First-principles data

r2SCAN meta-GGA gives trigonal Mo1 N2 Si1 (P3m1) (constrained to the MoAlN2 lattice) a mean nearest-neighbour (NN) spacing of 1.843 Å and an average Si-site bond length (4 nearest neighbors) of 1.782 Å.
GGA-PBEsol predicts that KRbZnSe2 (Ima2) has a static relative permittivity of 9.